{"formula": "hexagonal LiMn₆Ga₂Ge₄", "sg": "P6/mmm", "xc": "PBE", "largest atomic moment [μB]": 2.24, "magnetisation [T]": 0.82, "size of the spin polarisation at Fermi level [%]": 10, "lead of parallel spins over the best other order [meV per magnetic atom]": 21}
{"formula": "cubic CsNbF₃", "sg": "Pm3̄m", "xc": "r2SCAN", "formation energy [eV per atom]": -2.63}
{"formula": "SrNiMnO4", "sg": "P21/m", "xc": "r2SCAN", "density [g/cm³]": 5.14, "energy above competing phases [meV/atom]": 53, "cohesive energy [eV/atom]": 5.17}
{"formula": "orthorhombic Ca₂Ag₂Pb", "sg": "Immm", "xc": "r2SCAN", "volume [Å³ per atom]": 25.7}
{"formula": "tetragonal Sr₂CaF₆", "sg": "I4/mmm", "xc": "r2SCAN", "electronic permittivity by r2SCAN": 2.17}
{"formula": "monoclinic Y₂Se₃S", "sg": "Pc", "xc": "r2SCAN", "bulk modulus [GPa]": 76}
{"formula": "rhombohedral NiRh₃Al₃", "sg": "R3̄", "xc": "r2SCAN", "largest atomic moment [μB]": 0.66, "magnetisation [T]": 0.00, "size of the spin polarisation at Fermi level [%]": 0.0, "lead of parallel spins over the best other order [meV per magnetic atom]": -5}
{"formula": "orthorhombic W₃ReB₂", "sg": "Fmm2", "case": "non-spin-polarized", "xc": "r2SCAN", "volume [Å³ per atom]": 12.1}